Crystal, Space group, Method, Average distance d_avg from Mg to the 7 nearest atoms [Å]
MgZnSiO4, #10, DFT (PBEsol), 2.177